When NaBe₂B [Fm3̄m] is calculated with DFT (r2SCAN), the formation energy is 0.84 eV/atom. We ran DFT (r2SCAN) on LiFePd2 [P4/mmm] and found that its formation energy is -0.28 eV/atom. We ran r²SCAN+rVV10 on ZnSnBr₄ [P4̄2₁c] and found that its formation energy is -0.85 eV/atom. We ran r²SCAN+U+rVV10 on BeMnF4 [Cmm2] and found that its formation energy is -3.16 eV/atom. We ran DFT (r2SCAN) on BaBiF₆ [C2] and found that its formation energy is -3.00 eV/atom. We ran r²SCAN+rVV10 on Nb₃Co₃Sb₄ [I4̄3d] and found that its formation energy is -0.13 eV/atom. When EuAu₂Al₂ [I4/mmm] is calculated with DFT (PBE), the formation energy is -0.70 eV/atom. When KSe [P-62m] is calculated with DFT (r2SCAN), the formation energy is -1.12 eV/atom. When ordered Ta₀.₅Nb₀.₅SCl₃ [P1̄] is calculated with r²SCAN+rVV10, the formation energy is -1.45 eV/atom. We ran r²SCAN+U on NiMnFeF₆ [Cm] and found that its formation energy is -2.55 eV/atom. When TiV₂Cl₆ [C2/c] is calculated with r²SCAN+rVV10, the formation energy is -1.76 eV/atom. We ran DFT (r2SCAN) on KLiZnO₂ [C2/m] and found that its formation energy is -1.71 eV/atom. We ran DFT (PBE) on LiTaIrGa [F-43m] and found that its formation energy is -0.58 eV/atom. When Ni8O9 [P-1] is calculated with r²SCAN+U, the formation energy is -1.10 eV/atom. When LiBO₂ [Pna2₁] is calculated with r²SCAN+rVV10, the formation energy is -2.60 eV/atom. When LiBO2 (P21/c) is measured, the formation enthalpy is -1032.2 kJ/mol (298.15 K). We ran r²SCAN+U on KBaFeRhO₆ [F4̄3m] and found that its formation energy is -1.66 eV/atom.